Simulation summary

Task: estimate the hybrid DFT (HSE06) result for rhombohedral NiSc7Br12 (R-3, no. 148).
Answer: calculated VBM–CBM gap 0.94 eV

Task: estimate the r2SCAN+rVV10 result for monoclinic AgCuCdSiS4 (Pc, no. 7).
Answer: net magnetization 0.00 μB per atom

Q: What does r2SCAN+rVV10 give for the (1 1 0) surface plane of orthorhombic Cd2TeS (Pna21, no. 33)?
A: The E_vac − E_VBM is 5.89 eV.

Q: What does hybrid DFT (HSE06) give for Pb2PtO4 (Pbam)?
A: The calculated VBM–CBM gap is 1.09 eV.

Q: What does DFT (r2SCAN) give for rhombohedral Sc3RhO6 (R-3, no. 148)?
A: The modulus of rigidity (G) is 73 GPa and the Young modulus is 193 GPa.

Task: estimate the DFT (r2SCAN) result for rhombohedral Ba3Sb2O8 (R-3m, no. 166).
Answer: net magnetization 0.00 μB per atom

Q: What does r2SCANh give for monoclinic PbHf7(CN2)16 (C2, no. 5)?
A: The calculated band gap with SOC is 2.40 eV, the D_calc is 3.87 g/cm^3 and the energy relative to competing phases is 89 meV per atom.

Task: estimate the r2SCAN+rVV10 result for SrAl4 (I4/mmm).
Answer: ΔH_f -0.26 eV per atom

Task: estimate the DD-r2SCANH with spin-orbit coupling result for tetragonal AgCd2AlO4 (I-42m, no. 121).
Answer: calculated VBM–CBM gap 2.01 eV

Task: estimate the RPBE result for monoclinic Cu2Ta4O11 (C2/c, no. 15) (compare: mixture).
Answer: V_0 (RPBE) 12.88 A^3/atom and formation energy computed using the RPBE functional -2.213 eV per atom

Q: What does RPBE give for the (111) surface of MnNi7 (Fm-3m)?
A: The adsorption energy of atomic hydrogen at the GGA-RPBE level is -0.46 eV, the adsorption energy of atomic oxygen at the GGA-RPBE level is -0.04 eV and the ΔE_H* − ΔE_O* (RPBE) is -0.42 eV.

Task: estimate the DFT (PBEsol) result for the (3-2-12) surface of La3Pd4 (R-3).
Answer: work function 3.09 eV

Q: What does DFT (r2SCAN) give for the (21-30) surface plane of hexagonal BiInO2 (P63/mmc, no. 194)?
A: The γ_surf is 0.82 J/m^2.

Task: estimate the r2SCAN+rVV10 result for cubic Sr3CdO4 (Pm-3m, no. 221).
Answer: ΔH_f -2.57 eV per atom

Task: estimate the DFT (r2SCAN) result for orthorhombic Ca2InN (Cmcm, no. 63).
Answer: D_calc 3.95 g/cm^3, energy relative to competing phases -15 meV per atom, cohesive energy per atom 3.68 eV per atom and Fermi-level density of states 0.28 per eV per atom
Experimentally, Ca2InN (orthorhombic) has a density of 3.915 g/cm³ (single crystal, 160 K, X-ray density from lattice parameters).

Q: What does HSEsol give for orthorhombic Ti3GeO8 (Immm, no. 71)?
A: The net magnetization is 0.00 μB per atom.